Simulation summary

DFT-r2SCAN run on cubic CdTe₂ (space group Pa3̄, no. 205) finished: volumetric mass density = 6.48 g/cm3, energy relative to the most stable decomposition products = 65 meV/atom, cohesive energy = 2.18 eV per atom